Simulation summary

Task: estimate the r2SCAN+U result for Zn2CoWO6 (space group #146).
Answer: elastic constant (C11) 279 GPa, elastic constant (C12) 140 GPa, elastic constant (C13) 102 GPa, elastic constant (C33) 239 GPa, elastic constant (C44) 58.1 GPa and elastic constant (C14) 8.6 GPa

Task: estimate the DFT (r2SCAN) result for Zr3NiPtAuAl3 (space group #174).
Answer: colour CIELAB (L*) 79, colour CIELAB (a*) 0.00, colour CIELAB (b*) 3 and colour CIELAB (C*) 3

Task: estimate the DFT (r2SCAN) result for Ti6CP2 (space group #12).
Answer: field gradient Vzz (C) -0.49 ×10²¹ V/m², field gradient's asymmetry (C) 0.04, field gradient Vzz (P) 1.93 ×10²¹ V/m² and field gradient's asymmetry (P) 0.50

Task: estimate the r2SCAN+rVV10 result for PtAu2Bi4 (space group #65).
Answer: reflectance (450 nm) 55 %, reflectance (550 nm) 56 %, reflectance (633 nm) 56 % and reflectance (650 nm) 58 %

Q: What does r2SCAN+rVV10 give for Ba4AsNI2 (space group #10)?
A: The distance to the next valence band is 0.00 eV.

Task: estimate the DFT (r2SCAN) result for Sc5Mg2RhPt2 (space group #127).
Answer: states at Fermi level with spin-orbit coupling 0.70 per eV per atom and cohesive energy with spin-orbit coupling 4.67 eV/atom

Q: What does r2SCAN+rVV10 give for RhGeS3 (space group #11)?
A: The colour CIELAB (L*) is 71, the colour CIELAB (a*) is 5, the colour CIELAB (b*) is 0.00 and the colour CIELAB (C*) is 5.

Task: estimate the DFT (r2SCAN) result for LiCu2BP2O8(OH)2 (space group #15).
Answer: elastic constant (C11) 121 GPa, elastic constant (C12) 20.1 GPa, elastic constant (C13) 48.5 GPa, elastic constant (C22) 125 GPa, elastic constant (C23) 43.7 GPa and elastic constant (C33) 174 GPa

Task: estimate the r2SCAN+rVV10 result for Ba3Zr2Se7 (space group #139).
Answer: shear modulus 27.1 GPa, Young's modulus 70.2 GPa, Poisson ratio 0.29, density 5.27 g/cm³, hydrostatic bulk modulus 56.6 GPa and universal anisotropy index 0.63

Task: estimate the DFT (r2SCAN) result for Sc2Au6In (space group #12).
Answer: states at Fermi level with spin-orbit coupling 0.32 per eV per atom

Task: estimate the r2SCAN+U result for SrMgVF6 (space group #163).
Answer: bulk modulus 73 GPa

Task: estimate the DFT (r2SCAN) result for Ca4MgZn2 (space group #166).
Answer: reflectance (450 nm) 50 %, reflectance (550 nm) 50 %, reflectance (633 nm) 60 % and reflectance (650 nm) 63 %